rhombohedral B6N5P (space group #155) | LDA | theoretical min. direct gap 1.866 eV
rhombohedral AlBNAs (space group #160), ε_biax = -2.25% in the (10-10) plane | r2SCAN | theoretical min. direct gap 1.032 eV
tetragonal WMoO6 (space group #103) | LAK | theoretical min. direct gap 1.282 eV
hexagonal ScGaO3 (space group #194) | TASK | theoretical min. direct gap 4.241 eV
RbMg2AsSe (space group I-4m2) | r2SCAN | theoretical min. direct gap 1.109 eV
rhombohedral InGaSSe (space group #160), ε_biax = -0.8% in the (0001) plane | HSE06@PBE | theoretical min. direct gap 1.558 eV
Pb2SSe, isolated sheet | HSE06@PBE | theoretical min. direct gap 1.693 eV
orthorhombic Cd2SSe (space group #31), +1.2% [100]/[010] shear strain | LDA | theoretical min. direct gap 0.626 eV